Compound; Space group; System; Functional; Shear modulus [GPa]; Young's modulus of elasticity [GPa]
CCr₃N; Cmcm, orthorhombic; spin polarization neglected; DFT-r2SCAN; 133; 352
ordered K₀.₅Na₁.₅P₃; Fmm2, orthorhombic; -; r2SCAN+rVV10; 13; 33
BBaF₂GaO₃; P6₃/m, hexagonal; -; r2SCAN+rVV10; 46; 117
B₄VW; P6₃mc, hexagonal; spin polarization neglected; DFT-PBE; 239; 563
KO₁₂Se₂V₃; P6₃, hexagonal; -; r2SCAN+rVV10; 25; 63
ScReOs2B2; P-62m; -; DFT-r2SCAN; 164.1; 417
B₄EuOs₄; P4₂/n, tetragonal; -; DFT-r2SCAN; 111; 292
ZrCoSi; Pnma; no spin; DFT-r2SCAN; 110; 273
PSeZr; P4/nmm, tetragonal; -; DFT-r2SCAN; 28; 68
B₄Co₂Ta; P4₂/mmc, tetragonal; -; DFT-r2SCAN; 211; 518
CrN₃V₂; R3̄m, rhombohedral; spin polarization neglected; DFT-PBE; 250; 601
BMgRh₃; Pm3̄m, cubic; -; DFT-r2SCAN; 105; 267